Crystal & Symmetry & System & Functional & Result \\
\hline
InGa$_3$Al$_4$As$_8$ & C2, #5 & P = 1.5 GPa & PBEsol & conduction-band effective mass 0.08 m₀ \\
C$_2$H$_4$N$_2$S$_2$ & P2$_1$/c, #14 & - & GW (G0W0@HSE06) & theoretical smallest direct gap 4.556 eV \\
Ag$_7$Cu$_2$Sn$_3$ & P3m1, #156 & - & PET-OMat-S (machine-learned potential) & bulk modulus K 73 GPa \\
AuCuBr$_6$ & P3, #143 & - & PBEsol & atomic volume 26.0 Å^3/atom \\